Computed values

Calculations on a single Al adatom on Ta(110) with both in-plane lattice constants reduced by 3% with r²SCAN+rVV10 (remark: this method missed its lab check on metal adatoms) yield a ΔE_ads from the free atom (negative = exothermic) of -3.986 eV.

Calculations on a single Ag adatom on monolayer WSe2 under 3% of biaxial tension with HSE06+D3(BJ)//r²SCAN+rVV10 (remark: the same calculation in r2SCAN+rVV10 missed its lab check on metal adatoms) yield a ΔE_ads from the free atom (negative = exothermic) of -0.761 eV.

Calculations on a single Ti adatom on 1.5% biaxially tensile-strained Mo(110) with PBEsol (remark: the same calculation in r2SCAN+rVV10 missed its lab check on metal adatoms) yield a ΔE_ads from the free atom (negative = exothermic) of -5.637 eV.

Calculations on a single Cr adatom on Re(0001) with RPBE (remark: the same calculation in r2SCAN+rVV10 missed its lab check on metal adatoms; functionals disagree on its spin) yield a ΔE_ads from the free atom (negative = exothermic) of -2.619 eV.

Calculations on a single Co adatom on Ru(0001) with Mo in a quarter of its top layer with RPBE (remark: the same calculation in r2SCAN+rVV10 missed its lab check on metal adatoms; the added element's arrangement is assumed) yield a ΔE_ads from the free atom (negative = exothermic) of -3.643 eV.

With HSE06+D3(BJ)//r²SCAN+rVV10, we obtain for a lone Cr ad-atom directly on MgO(100), with no layer in between (remark: the same calculation in r2SCAN+rVV10 missed its lab check on metal adatoms) a ΔE_ads from the free atom (negative = exothermic) of -0.782 eV.

With r²SCAN+rVV10, we obtain for one tin atom adsorbed on a 1T-phase PtS2 monolayer (remark: this method missed its lab check on metal adatoms) a ΔE_ads from the free atom (negative = exothermic) of -1.720 eV.

Calculations on a single Ni adatom on Cu(110) with both in-plane lattice constants reduced by 1.5% with RPBE (remark: the same calculation in r2SCAN+rVV10 missed its lab check on metal adatoms) yield a ΔE_ads from the free atom (negative = exothermic) of -3.297 eV.

Calculations on a single Bi adatom on Pt(100) with RPBE (remark: the same calculation in r2SCAN+rVV10 missed its lab check on metal adatoms) yield a ΔE_ads from the free atom (negative = exothermic) of -4.616 eV.

With rev-vdW-DF2, we obtain for a lone Ni ad-atom directly on TiC(100), with no layer in between (remark: the same calculation in r2SCAN+rVV10 missed its lab check on metal adatoms; the program warned about an electronic state) a ΔE_ads from the free atom (negative = exothermic) of -3.563 eV.

With RPBE, we obtain for a lone W adatom on the Mn-alloyed Al(111) surface, with Mn in 25% of top-layer sites (remark: the same calculation in r2SCAN+rVV10 missed its lab check on metal adatoms; a lower site may have been missed; the adatom is metastable, as it's lower once it enters or rearranges the surface; the adatom is partly embedded, or the surface buckles under it; the added element's arrangement is assumed) a ΔE_ads from the free atom (negative = exothermic) of -5.493 eV.

Calculations on a Cu monomer on Nb(100) with PBEsol (remark: the same calculation in r2SCAN+rVV10 missed its lab check on metal adatoms) yield a ΔE_ads from the free atom (negative = exothermic) of -3.943 eV.

With PBEsol, we obtain for a Cl monomer on Zn(0001) (remark: not checked against measurements) a ΔE_ads from the free atom (negative = exothermic) of -3.258 eV.

With rev-vdW-DF2, we obtain for an isolated Ir atom on a MoS2 monolayer under 3% in-plane biaxial tensile strain (remark: the same calculation in r2SCAN+rVV10 missed its lab check on metal adatoms) a ΔE_ads from the free atom (negative = exothermic) of -3.642 eV.

With PBEsol, we obtain for a single Mn adatom on Ir(111) with both in-plane lattice constants reduced by 3% (remark: the same calculation in r2SCAN+rVV10 missed its lab check on metal adatoms) a ΔE_ads from the free atom (negative = exothermic) of -4.029 eV.

Calculations on a lone N adatom on W-terminated WC(0001) with nothing else adsorbed with r²SCAN+rVV10 (remark: not checked against measurements) yield a ΔE_ads from the free atom (negative = exothermic) of -6.957 eV.